First-principles data

With r2SCAN, we obtain for a neutral tellurium vacancy defect (VTe) in In4S3Te (Pm, #6) (simulation box of 32 atoms) a mean outward shift of the defect site's first shell of neighbours of -0.183 Å and a largest shift of a host atom of 0.603 Å. With r2SCAN+rVV10, we obtain for a neutral tellurium antisite on the tungsten site (TeW) (site 3 of 4) in STe7W4 (Cm, #8) (simulation box of 24 atoms) a mean outward shift of the defect site's first shell of neighbours of 0.284 Å and a largest shift of a host atom of 0.665 Å. Calculations on a neutral tantalum vacancy defect (VTa) in Al2TaZn (P4/mmm, #123) (simulation box of 32 atoms) with r2SCAN yield a mean outward shift of the defect site's first shell of neighbours of -0.057 Å and a largest shift of a host atom of 0.059 Å. Calculations on a neutral gallium vacancy defect (VGa) in BGaO4Pb (Pnma, #62) (simulation box of 28 atoms) with r2SCAN yield a mean outward shift of the defect site's first shell of neighbours of 0.090 Å and a largest shift of a host atom of 0.424 Å. With r2SCAN, we obtain for a neutral Ag vacancy (site 3 of 3) in Ca2Ag4ZnAl3 (P-4m2) (30-atom cell) a mean outward shift of the defect site's first shell of neighbours of -0.222 Å and a largest shift of a host atom of 0.292 Å. Calculations on a neutral carbon vacancy defect (VC) (site 3 of 5) in C7GeSi8 (Pmm2, #25) (simulation box of 32 atoms) with r2SCAN yield a mean outward shift of the defect site's first shell of neighbours of -0.005 Å and a largest shift of a host atom of 0.232 Å. Calculations on a neutral selenium vacancy defect (VSe) (site 1 of 6) in GaIn7Se6Te2 (Pm, #6) (simulation box of 32 atoms) with r2SCAN+D3(BJ) yield a mean outward shift of the defect site's first shell of neighbours of -0.144 Å and a largest shift of a host atom of 0.443 Å. With r2SCAN, we obtain for a neutral Zr-on-V antisite in Zr3V2C5 (C2/m) (30-atom cell) a mean outward shift of the defect site's first shell of neighbours of 0.096 Å and a largest shift of a host atom of 0.105 Å. Calculations on a neutral copper antisite on the aluminum site (CuAl) (site 4 of 4) in Al7Cu (P4/mmm, #123) (simulation box of 32 atoms) with r2SCAN yield a mean outward shift of the defect site's first shell of neighbours of -0.044 Å and a largest shift of a host atom of 0.092 Å. With r2SCAN, we obtain for a neutral nitrogen vacancy defect (VN) (next to 1 In, 2 Sc and 3 Y) in In2N8Sc3Y3 (P2/m, #10) (simulation box of 32 atoms) a mean outward shift of the defect site's first shell of neighbours of 0.047 Å and a largest shift of a host atom of 0.259 Å. Calculations on a neutral niobium vacancy defect (VNb) (site 4 of 4) in CMoN4Nb4 (P3m1, #156) (simulation box of 40 atoms) with r2SCAN yield a mean outward shift of the defect site's first shell of neighbours of 0.074 Å and a largest shift of a host atom of 0.155 Å. Calculations on a neutral Ga-on-Y antisite in Y2Cu4GaAl3 (P-4m2) (30-atom cell) with r2SCAN yield a mean outward shift of the defect site's first shell of neighbours of 0.005 Å and a largest shift of a host atom of 0.265 Å. Calculations on a neutral C-on-N antisite (site 3 of 3) in Zr4VC2N3 (Imm2) (30-atom cell) with r2SCAN yield a mean outward shift of the defect site's first shell of neighbours of -0.015 Å and a largest shift of a host atom of 0.026 Å. Calculations on a neutral zirconium vacancy defect (VZr) (8-fold site) in SSn3Zr5 (P63/mcm, #193) (simulation box of 36 atoms) with r2SCAN yield a mean outward shift of the defect site's first shell of neighbours of -0.093 Å and a largest shift of a host atom of 0.099 Å. With r2SCAN, we obtain for a neutral rubidium vacancy defect (VRb) (next to 4 S and 2 Se) in Rb3S2Se2Ta (Fmm2, #42) (simulation box of 32 atoms) a mean outward shift of the defect site's first shell of neighbours of 0.075 Å and a largest shift of a host atom of 0.213 Å. Calculations on a neutral silicon vacancy defect (VSi) (site 1 of 4) in C5Ge3Si4Sn4 (P1, #1) (simulation box of 32 atoms) with PBEsol yield a mean outward shift of the defect site's first shell of neighbours of -0.438 Å and a largest shift of a host atom of 1.962 Å.